When the (100) surface of LaAgOSe (P4/nmm) (8.2 Å slab) is calculated with r²SCAN, the VBM depth below vacuum is 3.8 eV. We ran r²SCAN on the (010) surface of MgTe (Pmmn) (21.0 Å film) and found that its VBM depth below vacuum is 6.0 eV. When an isolated sheet of Hf₃ZrSeTe₇ is calculated with HSE, the VBM depth below vacuum is 5.0 eV. When a sheet of HfZr2S3Se3 (Cm) (1 layer) is calculated with HSE06+D3(BJ) (remark: doubtful), the VBM depth below vacuum is 6.4 eV. We ran HSE12s on the (100) surface of TlSbF₆ (thallium hexafluoroantimonate) (C2/m) (15.3 Å slab) and found that its VBM depth below vacuum is 9.3 eV. When the (100) surface of Ga₄NPAs₂ (I4̄2m) (5.3 Å slab) is calculated with r²SCAN, the VBM depth below vacuum is 5.1 eV. We ran GGA-PBEsol on the (110) surface of KNa₂P (Fm3̄m) (5.1 Å slab) and found that its VBM depth below vacuum is 2.3 eV. When the (110) surface of ZnV₂O₆ (zinc metavanadate) (Amm2) (7.4 Å slab) is calculated with HSE, the VBM depth below vacuum is 8.8 eV.